{"compound": "otherwise H-covered 4H-SiC(0001) with bilayer steps", "system": "reaction SiCl2(g) → SiCl2* (addition to dangling bonds; the Si atom bridges the two sites) at two neighbouring atoms of a step's edge (bare C and bare C), 2.62 nm² cell", "method": "rev-vdW-DF2//r2SCAN+rVV10", "remark": "r2SCAN+rVV10 missed its lab check on barriers; a lower path may exist; a spin crossing wasn't calculated; other bonds change too", "Ea (relative to the adsorbed state) [eV]": 0.02, "transition state energy with respect to the isolated reactants [eV]": -2.30, "reverse barrier [eV]": 0.29}
{"compound": "atomic F adsorbed on bare bixbyite In2O3(111)", "system": "coverage 0.56 per nm²", "method": "r2SCAN+rVV10", "slab deformation energy [eV]": 1.55, "interaction energy between the deformed adsorbate and the deformed surface [eV]": -4.47, "nonlocal dispersion contribution to the adsorption energy [eV]": -0.09, "adsorption ΔZPE [eV]": 0.04, "largest harmonic wavenumber of the adsorbed species [cm⁻¹]": 341}
{"compound": "B3 AlAs", "system": "interstitial O (O_i), at the global minimum of its migration energy profile", "method": "DFT-r2SCAN", "remark": "a rival form or path lies close; not checked against measurements", "isotropic elastic dipole in charge state -2 with the Fermi level at the VBM (positive for lattice expansion) [eV]": 1.5}
{"compound": "aqueous C3H3N2⁻", "system": "singlet; ligand, in any protonation state: pyrazole", "method": "B3LYP-D4/C-PCM with no outer waters", "largest harmonic wavenumber [cm⁻¹]": 3231}
{"compound": "BHCl(ads) → BH(ads) + Cl(ads) on the Ru(0001) surface", "method": "harmonic transition-state theory on rev-vdW-DF2", "remark": "this method missed its lab check on barriers", "log10 kf(200 °C) in s⁻¹": 8.7, "log10 kf(300 °C) in s⁻¹": 9.4, "log10 kf(400 °C) in s⁻¹": 9.9, "log10 of the reverse rate constant in s⁻¹ at 300 °C, per site at unit coverages": 4.8}
{"compound": "TMCS/Al(111) adsorption system with a bare substrate surface", "system": "undissociated, 0.91 molecules/nm²", "method": "r2SCAN+rVV10", "shortest non-bonded adsorbate Cl to surface Al distance [angstrom]": 3.40, "largest change in d(Si–Cl) from the free to the adsorbed molecule [angstrom]": 0.016}
{"compound": "amorphous InGaO_x (In/Ga = 2/1)", "system": "In atom (bonded to 5 O and 1 H; to 6 O without the defect; 2.02 Å from the defect) at an O vacancy holding one H (charge -1; as H on metal; the missing O was bonded to 2 In and 1 Ga; nearest metals In at 1.8 Å, In at 2.2 Å, Ga at 2.9 Å, Ga at 3.2 Å and Ga at 3.2 Å)", "method": "DFT-r2SCAN", "remark": "not checked against measurements; a learned potential made the glass; it may ionize in a larger cell; metals trap two of the electrons, and in HSE06 such forms are almost never as stable as charge +1; without the cell's charged background, about 0.2 eV higher per unit of positive charge; with the core hole its sign may differ", "In 1s binding energy shift in the initial-state approximation, relative to the In mean in the pristine film [eV]": -0.16, "initial-state In 1s core-level binding energy shift relative to the same atom in the defect-free structure [eV]": 0.47}
{"compound": "amorphous SiO2 with an areal OH density of 4.1 groups/nm²", "system": "reaction O-H* + SiH3(NSi2H6) → O-SiH2(NSi2H6)* + H2 (first ligand exchange), 1.45 nm² supercell", "method": "r2SCAN+rVV10", "remark": "one patch of a glass that a learned potential made", "d(H–H) at the TS (bond formed) [angstrom]": 1.21, "R(Si-O) in the transition-state geometry, new bond [angstrom]": 1.80, "R(H-O) in the transition-state geometry, new bond [angstrom]": 1.12, "R(O-H) in the transition-state geometry, shorter of the two bonds broken [angstrom]": 1.07, "TS bond length of the longer of the two O–H bonds that are cleaved [angstrom]": 1.27, "d(Si–H) at the TS (bond cleaved) [angstrom]": 1.69}
{"compound": "monoclinic ZrO2", "space_group": "P21/c", "system": "H–Si defect pair (H_i–Si_Zr), charge -1, C1 symmetry, local vibrational mode: the 4th highest of 6, a bend or wag of H across its bond to Si", "method": "DFT-r2SCAN", "remark": "its lab check passed, but had no case like this", "isotopic shift Δν in the harmonic approximation (³⁰Si relative to ²⁸Si at the Si atom of the defect) [cm⁻¹]": -7.6, "harmonic isotopic shift on replacing ¹⁶O with ¹⁸O at a site 1.63 Å from the defect's Si [cm⁻¹]": -7.5}
{"compound": "the gas-phase reaction SiH3(Me-amd) → SiH3 + Me-amd", "system": "Me-amd: N,N'-dimethylacetamidinato", "method": "a collision-limit estimate on CCSD(T)//PBE0-D3(BJ)", "remark": "not checked against measurements; the program warned about an electronic state", "log10 of an upper bound on the high-pressure rate constant in s⁻¹ at 200 °C": -25.3, "log10 of an upper bound on the high-pressure rate constant in s⁻¹ at 300 °C": -17.6, "log10 of an upper bound on the high-pressure rate constant in s⁻¹ at 400 °C": -12.2}
{"compound": "reaction MoO2I2(g) + CH3OH(g) → Mo(s) + HCHO(g) + O2(g) + 2 HI(g)", "method": "ωB97M-V with measured sublimation enthalpies", "remark": "this method missed its lab check", "ΔH(298 K) of reaction [eV]": 4.72}
{"compound": "bare (100) face of TiN", "system": "Al atom (bonded to O and 2 C, and to N of the surface) of intact adsorbed AlMe2(OiPr), at a coverage of 0.86/nm²", "method": "r2SCAN ΔSCF on r2SCAN+rVV10 geometries", "remark": "not checked against measurements", "initial-state part of the Al 2p3/2 shift (relative to Al bonded to O and 2 C in gaseous AlMe2(OiPr), after adding the adsorbate-free surface's work function) [eV]": -0.61}
{"compound": "HCOO(ads) → HCO(ads) + O(ads) on the W(110) surface", "method": "optB88-vdW//rev-vdW-DF2", "remark": "not checked against measurements", "ΔE of reaction with adsorbates at infinite separation [eV]": -1.65}
{"compound": "InGaZnO4 in a low-density amorphous state at 5.53 g/cm³", "system": "O atom (bonded to 3 In; to 4 In without the defect; 2.38 Å from the defect) at an O vacancy (charge 0; the missing O was bonded to 3 In and 1 Ga; nearest metals In at 1.7 Å, Ga at 1.8 Å, In at 2.4 Å, In at 2.6 Å and Zn at 3.3 Å)", "method": "DFT-r2SCAN", "remark": "not checked against measurements; a learned potential made the glass; with the core hole its sign may differ", "O 1s binding energy shift in the initial-state approximation, relative to the O mean in the pristine film [eV]": -0.06, "initial-state O 1s core-level binding energy shift relative to the same atom in the defect-free structure [eV]": 0.10}
{"compound": "the transition state in the aqueous cleavage of the Hf-N bond of Hf(NH2)3-NHHf(NH2)3 (a cluster model of a nitrogen-rich nitride of Hf) by OH⁻", "system": "3 further explicit waters, etchant at 1 mol/L, hydrolysis; at this point: Hf-N breaks", "method": "ωB97M-V/SMD//B3LYP-D4", "Wiberg bond index (WBI) for the Hf-N bond to the departing group": 0.04, "IAO charge on the central Hf atom [e]": 1.56, "IAO charge q(N) of the leaving atom [e]": -1.02}
{"compound": "InP (F-43m) with 6.25% of the In atoms replaced by Be (1.2×10²¹ cm⁻³)", "system": "ordered neutral dopants, r2SCAN+rVV10 lattice parameters of the pristine host, spin-orbit coupling neglected", "method": "LAK on r2SCAN geometries", "remark": "the same calculation in HSE06 missed its lab check", "shift of the absorption edge to higher energy [eV]": 0.447, "hole Drude effective mass [m_e]": 0.595, "bare plasma frequency ωp [eV]": 1.69}